Simulation summary

crystal; space group; system; theory; remark; result; experiment
Li2GeS3 (lithium metathiogermanate); #9; shear strain of +1.12% between the [001] and [010] directions; DFT-LDA; -; hole effective mass (harmonic mean over directions) 0.766 m0; -
T1-phase NaNbO3; Cmcm; -; GGA-PBE; doubtful; hole effective mass (harmonic mean over directions) 1.801 m0; -
Cu4GaO8Sc3; #164; -; GGA-PBEsol; doubtful; hole effective mass (harmonic mean over directions) 8.297 m0; -
AlGa2N4Y; #82; [001] axis strained uniaxially by +0.8%; GGA-PBEsol; -; "hole effective mass (harmonic mean over directions) 1.762 m0; E(ε) − E(0) 0.176 meV atom⁻¹; uniaxial stress (tension positive) 0.606 GPa"; -
Pb2MgMoO6; C2/m; -; revPBE+U; doubtful; hole effective mass (harmonic mean over directions) 0.824 m0; -
Sn4S7Se; P3m1; +3% uniaxial strain along [0001]; r2SCAN+D3(BJ); -; hole effective mass (harmonic mean over directions) 0.542 m0; -
ordered Mg0.5Zn0.5Al2O4; #216; -; GGA-PBE; -; hole effective mass (harmonic mean over directions) 1.087 m0; -
Al2LaLu5O12; #8; -; r²SCAN; doubtful; hole effective mass (harmonic mean over directions) 2.100 m0; -
Ba2HfPbO6; P4/mmm; -1.2% uniaxial strain along [001]; GGA-PBEsol; doubtful; hole effective mass (harmonic mean over directions) 1.408 m0; -
TiHfO4; Cmmm; +0.8% biaxial strain in the (001) plane; GGA-PBEsol; -; "hole effective mass (harmonic mean over directions) 2.131 m0; E(ε) − E(0) 1.540 meV atom⁻¹; ⟨σ_∥⟩ (tension positive) 2.964 GPa"; -
Rb2Se3; #36; -2.25% strain along [010], no Poisson relaxation; RPBE; -; hole effective mass (harmonic mean over directions) 1.296 m0; -
ordered In0.25Ga0.75Se0.5S0.5; #156; -; PBE+D3(BJ); -; hole effective mass (harmonic mean over directions) 0.276 m0; -
AlGa2In3P6; #157; -; PBE+D4; -; hole effective mass (harmonic mean over directions) 0.238 m0; -
O8Si3Ti; #156; under biaxial strain of +1.5% in the (10-10) plane; DFT-LDA; -; hole effective mass (harmonic mean over directions) 1.422 m0; -
O6Si2Sn; #5; P = 8 GPa; GLLB-SC; doubtful; hole effective mass (harmonic mean over directions) 2.204 m0; -
ZrSiO4 (zirconium(IV) silicate); #5; -; PBEsol+U; doubtful; hole effective mass (harmonic mean over directions) 2.268 m0; -
cubic F6InKRb2; -; -; GGA-PBEsol; doubtful; hole effective mass (harmonic mean over directions) 2.151 m0; -
Na2Se5Si2; #63; -; GGA-PBEsol; -; hole effective mass (harmonic mean over directions) 0.901 m0; -
In2LuO6Y; #156; P = 9 GPa; GGA-PBEsol; doubtful; hole effective mass (harmonic mean over directions) 0.903 m0; -
Ba3O9Sn2Zr; #65; at the lattice parameters of Ba3ZrTi2O9; GGA-PBE; doubtful; hole effective mass (harmonic mean over directions) 1.092 m0; -
Al2MoO6; #162; -; GGA-PBEsol; -; "hole effective mass (harmonic mean over directions) 0.765 m0; VRH shear modulus G 166.9 GPa; Hill-averaged Young's modulus 409.5 GPa; C11 448.0 GPa; C12 142.8 GPa"; -
Al7P2As5; R3m; -0.5% biaxial strain in the (0001) plane; DFT-LDA; -; hole effective mass (harmonic mean over directions) 0.263 m0; -
GeSi7C8; Pm; -; GGA-PBE; -; hole effective mass (harmonic mean over directions) 0.655 m0; -
33R-carborundum; -; [0001] axis strained uniaxially by -1.6%; GGA-PBEsol; -; "hole effective mass (harmonic mean over directions) 0.520 m0; E(ε) − E(0) 4.486 meV atom⁻¹; uniaxial stress (tension positive) -8.755 GPa"; unstrained SiC (6H, P63mc): hole mass 1 m_e (single overall value)
CdTe3Zn2; #21; -; AM05; doubtful: the gap is so narrow that the bands may be inverted; hole effective mass (harmonic mean over directions) 0.259 m0; -
O5SnW; #107; -; GGA-PBEsol; doubtful; hole effective mass (harmonic mean over directions) 1.528 m0; -
HfO5W; #31; under biaxial strain of -1% in the (100) plane; r²SCAN; doubtful; hole effective mass (harmonic mean over directions) 1.829 m0; -
Ge2ZrSnO6; P4/mmm; -; GGA-PBEsol; doubtful; hole effective mass (harmonic mean over directions) 1.502 m0; -
Hf2O6PbSr; #25; at the lattice parameters of BaPbHf2O6; GGA-PBEsol; doubtful; hole effective mass (harmonic mean over directions) 1.687 m0; -
γ-magnesium dihydride; #60; under biaxial strain of +1% in the (001) plane; TPSS; -; hole effective mass (harmonic mean over directions) 1.093 m0; -
HfPtS4; #12; -; DFT-LDA; doubtful: the gap is so narrow that the bands may be inverted; hole effective mass (harmonic mean over directions) 0.931 m0; -
Ca4PSbO; Amm2; Amm2 order with 67% unlike pairs; GGA-PBEsol; -; "hole effective mass (harmonic mean over directions) 0.380 m0; energy per atom referenced to the I4mm atomic arrangement 11.96 meV atom⁻¹"; -